Relaxed structures from a DFT study of a recoiling N atom in Si3N4; β-Si3N4 structure, on a threefold axis, bonded to 3 Si, 182-atom cell at 0 K, 50° from pointing at a bonded neighbour, on a line that passes 1.3 Å from the Si atom 1.1 Å ahead

They can include metastable forms, forms that only their symmetry keeps from distorting, and reference structures, such as a clean host or a free molecule. Many lattices were held, and may come from another functional. Learned potentials proposed many of the starting structures, and made any amorphous part.

A supercell after a recoil (104 N and 78 Si atoms), relaxed in r2SCAN:
182
Lattice="11.4032 6.5836 0 11.4032 -6.5836 2.9051 7.6021 0 -11.6204" pbc="T T T"
N 12.745 -0.239 -10.906
Si 9.995 1.146 -10.885
Si 12.972 1.476 -10.896
N 16.177 2.15 -10.903
N 11.393 2.16 -10.891
Si 18.733 3.876 -10.894
N 20.306 4.594 -10.89
N 14.038 -2.248 -9.484
Si 12.684 -1.187 -9.457
N 17.543 0.171 -9.458
N 11.307 -2.222 -9.439
N 18.911 -2.204 -9.352
Si 9.726 -1.534 -9.436
Si 17.299 -1.54 -9.44
Si 20.328 -1.19 -9.419
N 9.942 0.187 -9.438
N 13.812 1.909 -9.44
N 21.357 1.94 -9.441
Si 15.387 2.627 -9.434
Si 22.936 2.649 -9.442
N 15.174 4.346 -9.429
N 17.922 4.363 -9.442
Si 16.537 5.402 -9.44
N 16.32 -1.892 -8.053
Si 16.664 -5.073 -8.011
N 15.065 -4.427 -8.038
N 20.077 -4.321 -7.969
Si 14.816 -2.723 -8.02
Si 22.618 -2.708 -8.004
N 24.196 -2.027 -8.004
N 12.748 -0.251 -7.993
N 20.399 -0.244 -7.974
N 27.957 -0.221 -7.98
Si 9.99 1.145 -7.992
Si 17.578 1.06 -7.978
Si 25.111 1.107 -7.99
Si 12.969 1.467 -7.99
Si 20.538 1.482 -7.983
N 16.182 2.102 -7.972
N 18.937 2.13 -7.978
N 23.72 2.136 -7.982
N 11.392 2.155 -7.983
Si 18.721 3.85 -7.992
N 20.29 4.584 -7.992
N 16.555 6.361 -7.994
N 17.362 -4.526 -6.534
Si 19.651 -3.394 -6.536
N 18.008 -3.216 -6.532
N 14.038 -2.259 -6.532
N 11.299 -2.218 -6.532
N 21.938 -2.145 -6.529
Si 17.114 -1.683 -6.535
Si 24.986 -1.566 -6.528
Si 9.712 -1.541 -6.539
Si 12.681 -1.188 -6.533
Si 20.46 -1.209 -6.531
N 17.588 0.027 -6.534
N 9.9 0.186 -6.548
N 25.111 0.164 -6.528
N 13.787 1.917 -6.528
N 21.352 1.949 -6.532
Si 15.371 2.624 -6.53
Si 22.928 2.652 -6.529
N 15.171 4.345 -6.518
N 17.918 4.354 -6.544
Si 13.583 5.02 -6.506
Si 16.538 5.398 -6.541
Si 16.663 -5.074 -5.057
N 12.316 -4.449 -5.073
N 20.076 -4.318 -5.101
Si 22.617 -2.712 -5.054
N 8.881 -2 -5.087
N 24.194 -2.03 -5.055
N 5.161 -0.234 -5.091
N 12.729 -0.244 -5.076
N 20.4 -0.243 -5.087
Si 9.939 1.14 -5.098
Si 17.572 1.06 -5.091
Si 25.11 1.105 -5.066
Si 12.928 1.48 -5.082
Si 20.534 1.482 -5.083
N 16.172 2.097 -5.088
N 18.932 2.129 -5.098
N 8.542 2.171 -5.117
N 11.336 2.162 -5.087
Si 18.714 3.85 -5.09
Si 11.135 3.881 -5.077
N 12.728 4.565 -5.067
N 15.063 -4.427 -5.024
Si 14.814 -2.723 -5.046
N 16.319 -1.892 -5.018
Si 19.149 -3.918 -3.691
N 18.911 -2.2 -3.716
Si 7.747 2.65 -3.652
N 17.558 -4.624 -3.646
Si 11.529 -3.935 -3.614
N 11.3 -2.221 -3.621
N 14.034 -2.241 -3.583
N 21.749 -2.195 -3.632
Si 9.714 -1.541 -3.638
Si 17.299 -1.54 -3.633
Si 5.12 -1.19 -3.639
Si 12.675 -1.182 -3.611
Si 20.329 -1.188 -3.641
N 9.908 0.184 -3.647
N 17.54 0.169 -3.615
N 25.115 0.162 -3.609
N 6.166 1.941 -3.635
N 13.769 1.926 -3.63
N 21.351 1.944 -3.624
Si 15.358 2.626 -3.637
N 15.145 4.348 -3.636
N 10.323 4.383 -3.628
N 17.911 4.356 -3.64
Si 13.554 5.031 -3.617
Si 13.748 -5.46 -2.164
Si 16.735 -5.09 -2.18
N 12.344 -4.439 -2.162
N 15.137 -4.426 -2.164
Si 7.316 -2.712 -2.185
Si 14.903 -2.712 -2.162
N 8.891 -1.99 -2.18
N 16.49 -1.999 -2.173
N 5.147 -0.238 -2.189
N 12.724 -0.234 -2.162
N 20.352 -0.242 -2.183
Si 9.956 1.128 -2.192
Si 17.557 1.124 -2.173
Si 5.332 1.488 -2.181
Si 12.929 1.487 -2.175
Si 20.526 1.484 -2.175
N 16.156 2.142 -2.176
N 8.564 2.158 -2.198
N 11.339 2.166 -2.184
N 18.937 2.16 -2.178
Si 11.131 3.881 -2.177
N 12.715 4.584 -2.169
N 18.938 -2.217 -0.75
N 13.719 -6.407 -0.707
N 9.959 -4.643 -0.724
Si 11.541 -3.938 -0.704
N 6.502 -2.218 -0.741
N 11.323 -2.223 -0.701
N 14.11 -2.207 -0.706
Si 9.73 -1.544 -0.729
Si 17.343 -1.549 -0.732
Si 5.111 -1.188 -0.737
Si 12.708 -1.186 -0.71
Si 20.324 -1.182 -0.727
N 2.311 0.188 -0.71
N 9.925 0.179 -0.738
N 17.523 0.175 -0.723
N 6.19 1.928 -0.736
N 13.765 1.932 -0.723
Si 7.767 2.647 -0.737
Si 15.345 2.645 -0.726
N 10.329 4.382 -0.723
N 15.13 4.362 -0.727
Si 13.542 5.045 -0.716
Si 13.745 -5.447 0.743
N 15.14 -4.42 0.737
Si 7.301 -2.714 0.713
Si 14.934 -2.703 0.736
N 8.885 -1.994 0.718
N 16.526 -2.014 0.723
N 12.742 -0.244 0.744
N 20.361 -0.229 0.728
Si 9.967 1.123 0.717
Si 17.549 1.124 0.728
Si 12.93 1.481 0.73
Si 20.533 1.496 0.73
N 16.147 2.145 0.728
N 11.344 2.162 0.721
N 18.937 2.158 0.72
N 12.342 -4.42 0.759
N 9.956 -4.625 2.196
Si 11.548 -3.922 2.24
N 14.147 -2.194 2.195
N 18.97 -2.22 2.161
Si 17.381 -1.555 2.161
Si 20.341 -1.175 2.181
N 17.51 0.168 2.174
